DFT results

formula & space group & theory & remark & result \\
\hline
K2CoNiF6 & P4/mmm & DFT (r2SCAN) & doubtful: a missing or small moment may come from starting with too little spin, or none & DOS near EF (about ±0.2 eV) 0.409 states/eV per atom \\
NaCl-type YBi & - & RPBE & - & DOS near EF (about ±0.2 eV) 0.147 states/eV per atom; G_VRH 28.72 GPa; Hill Young's modulus EH 72.50 GPa; elastic constant C11 118.7 GPa; elastic constant C12 16.80 GPa; elastic constant C44 19.19 GPa \\
tetragonal Sr2RuNbO6 & I4/m & revPBE & - & DOS near EF (about ±0.2 eV) 0.323 states/eV per atom; spin polarization around the Fermi energy -83.61 %; largest atomic spin magnetic moment 0.676 Bohr magnetons \\
rhombohedral Hg4SnSeTe4 & R3m & DFT (PBEsol) & doubtful & DOS near EF (about ±0.2 eV) 0.363 states/eV per atom \\